Calculated properties

formula, space group, case, theory, remark, result
"TiI₄ on low-cristobalite SiO₂(101) with OSiMe3 and OH densities of 2.4 and 2.4 per nm², respectively", -, "molecular adsorption, coverage 0.61 nm⁻²", r2SCAN+rVV10, "not checked against measurements; distant slab atoms move, so it may depend on the cell's size; one of several forms of this termination", "E_slab+ads − E_slab − E_ads,free -0.54 eV"
gas-phase reaction Zn(OMe)2 + H2O → Zn(OH)(OMe) + MeOH, -, -, PBE0-D3(BJ), not checked against measurements; the saddle lies below the separated products; the reactants first form a complex; the barrier from the reactants' complex may be much higher, "HTS − ΣH(separated reactants) at 298 K, one step -28.4 kJ mol⁻¹; ΔS‡ (298 K, 1 bar), one step, relative to separated reactants -148 J/(mol K)"
*MoO(NH₃)Cl → *MoOCl + *NH₃ on β-Mo₂N(001) (Mo/N-terminated), -, -, optB88-vdW//rev-vdW-DF2, this method puts whole depositions too far uphill; the program warned about an electronic state, energy of reaction with all species adsorbed separately -0.22 eV
two-atom system of uncharged Fe and Rb in free space, -, "state: lowest found, energy reference: free atoms", scalar-relativistic Hartree-Fock, not checked against measurements, V(r = 0.25 Å) 9904.1 eV; V(r = 0.3 Å) 6564.7 eV; V(r = 0.35 Å) 4374.0 eV; V(r = 0.4 Å) 3000.4 eV; V(r = 0.45 Å) 2144.8 eV; V(r = 0.5 Å) 1581.7 eV
Ru(0001) (clean surface), -, "reaction MoCp2H2 → C10H11Mo* + H* (by C-H scission; MoCp2H2 = bis(cyclopentadienyl)dihydridomolybdenum), slab cell with a surface area of 1.01 nm²", optB88-vdW//r2SCAN+rVV10, r2SCAN+rVV10 missed its lab check on barriers; crowded by its periodic images, transition-state energy relative to the separated reactants -2.68 eV
NRe₂, "P6₃/mmc, hexagonal", geometry optimized at the r²SCAN level, DFT-HSE06, -, G/A (ballistic) across (0001) 0.546 ×10¹⁵ S/m²; G/A (ballistic) across (101̄0) 0.676 ×10¹⁵ S/m²; G/A (ballistic) across (112̄0) 0.689 ×10¹⁵ S/m²; G/A (ballistic) across (101̄1) 0.691 ×10¹⁵ S/m²
sinoite (disilicon dinitride oxide), -, "oxygen on the nitrogen site, charge -1, atom: O with 2 Si at 1.59 to 1.70 Å, part of the defect", PBEsol ΔSCF on r2SCAN geometries, such values missed their lab check, change in oxygen 1s binding energy from its perfect-crystal value -1.77 eV
vacuum-separated Hf₀.₅Zr₀.₅O₂ (112) slab containing 8 cation planes and constructed from the tetragonal structure (space group P42/nmc), -, "indexed with a = 3.6 Å, b = 3.6 Å, c = 5.2 Å, Hf and Zr on alternating planes, each surface with 3 added O in peroxide form per 37 Å²", r2SCAN+rVV10, not checked against measurements; it may have no barrier to the lower form; only metastable, "mean M–(μ_3-O) bond distance on the face with the higher vacuum energy level 2.07 Å; avg. O Bader charge (bound to 3 cations, higher-E_vac face) -1.28 e; mean bond length of peroxide O bound to 1 cation (at the face with the higher vacuum level) 2.02 Å; mean Bader charge of peroxide O bound to 1 cation (at the face with the higher vacuum level) -0.55 e; mean bond length of peroxide O bound to 2 cations (at the face with the higher vacuum level) 2.20 Å; mean Bader charge of peroxide O bound to 2 cations (at the face with the higher vacuum level) -0.66 e"
non-crystalline InGaZnO₄, -, "O atom (bonded to 1 In, 1 Ga and 2 Zn; 3.80 Å from the defect) at interstitial H (charge -1; as a hydroxyl; nearest metals Zn at 2.4 Å, Ga at 2.5 Å, Ga at 2.7 Å, Zn at 2.9 Å and Zn at 2.9 Å)", DFT-r2SCAN, "such values missed their lab check; a learned potential made the glass; it may ionize in a larger cell; metals trap two of the electrons, and in HSE06 such forms are almost never as stable as charge +1", nuclear quadrupole coupling constant C_Q of ¹⁷O -3.49 MHz; quadrupolar asymmetry parameter ηQ 0.33
dissociation of adsorbed SiH₃Cl into adsorbed SiH₃ and adsorbed Cl on the Si-terminated (021) surface of C49-TiSi₂ (indexed with a < c < b), -, -, r2SCAN+rVV10//rev-vdW-DF2, not checked against measurements, energy of reaction with all species adsorbed separately -1.44 eV
a vacancy of N at the 180° domain wall on (10-10) in wurtzite GaN, -, "the zigzag inversion boundary IDB*, charge +3, one defect per 99 Å² of wall", LDA on r2SCAN+rVV10 geometries, "not checked against measurements; one structure has almost no gap; uncorrected for its images' field, which can attract the wall", "binding energy of the defect to the domain wall, positive for attraction 0.474 eV; absolute value of the defect energy difference between the two domains 0.000 eV"
a-In–Ga–Zn–O with cation ratio In:Ga:Zn = 2:1:2, -, "In atom (neighbours O at 2.05, 2.07, 2.13, 2.26, 2.27 and 2.45 Å; nearest metal Ga at 3.07 Å; 3.56 Å from the defect) at an O vacancy holding two H (charge +1; as two H on metals; the missing O was bonded to 3 In and 1 Zn; nearest metals In at 2.0 Å, Zn at 2.1 Å, In at 2.3 Å, In at 2.5 Å and Zn at 3.6 Å)", LAK on r2SCAN geometries, a learned potential made the glass; the structure isn't a minimum in HSE06; the isotropic part lacks core polarization; this form is never the stable one in HSE06, isotropic part of the ¹¹⁵In hyperfine tensor -56.8 MHz; weakest principal hyperfine coupling to the indium-115 nucleus -55.9 MHz; ¹¹⁵In hyperfine coupling tensor principal component (intermediate in magnitude) -57.0 MHz; largest-magnitude eigenvalue of the In-115 hyperfine matrix -57.7 MHz
thermal ALD of CoSi₂ on Si-terminated CoSi₂(111) using Co(iPr-amd)2 followed by SiH₂I₂, -, "doses: 10 Pa for 2 s then 100 Pa for 10 s, with 5 s purges, iPr-amd: N,N'-diisopropylacetamidinate", a mean-field microkinetic model on optB88-vdW//rev-vdW-DF2 (worse than guessing on published processes), "this model missed its lab check; growth from the precursor alone may be false; the precursor already loosens a ligand as it lands; the model has no sink for the precursor's carbon, so any that stays limits growth; saturation is unsure, as dense layers rebuild the surface; unlimited, CVD-like growth from an endless supply of gas, with solid C favoured", net number of Co atoms deposited per unit area per cycle at 300 °C 1.8 atoms/nm²; net number of Si atoms deposited per unit area per cycle at 300 °C 3.5 atoms/nm²
polar-face SiO₂/4H-SiC interface model 2, -, Si atom (bonded to 3 C at 1.98 to 2.00 Å; 0.0 Å from the defect's centre; 0.5 Å into the 4H-SiC from the interface at the Si face (0001) of 4H-SiC) at a Si dangling bond (backed by three C) (charge -1; 0.5 Å into the 4H-SiC from the interface at the Si face (0001) of 4H-SiC) in a stack, HSE06 ΔSCF, atoms' shifts narrowly missed their lab check; one small model of the interface; the frozen core made Si's shifts 12% too large in test molecules, Si 2p CLS vs. the mean BE inside defect-free 4H-SiC -2.26 eV
a-In–Ga–Zn–O with cation ratio In:Ga:Zn = 2:3:1, -, "Ga atom (bonded to 5 O; 3.65 Å from the defect) at interstitial H (charge +1; as a hydroxyl; nearest metals Ga at 2.4 Å, Zn at 2.8 Å, In at 2.8 Å, In at 3.4 Å and In at 3.5 Å)", DFT-r2SCAN, "not checked against measurements; a learned potential made the glass; without the cell's charged background, about 0.2 eV higher per unit of positive charge; with the core hole its sign may differ", initial-state Ga 1s core-level binding energy shift relative to the Ga average in the defect-free film 0.41 eV; initial-state Ga 1s core-level shift (CLS) from the same atom's binding energy in the pristine structure 0.17 eV
monoclinic (P21/c) HfO2 with Ti on 6.25% of the cation sites, -, "clamped to the polar phase's (111) plane at +1% biaxial strain, in its own lowest orientation, one quasi-random Hf30Ti2O64 cell", DFT (LDA), not checked against measurements; the monoclinic phase is strongly distorted, total energy relative to the ferroelectric orthorhombic (Pca2_1) film 56.7 meV per formula unit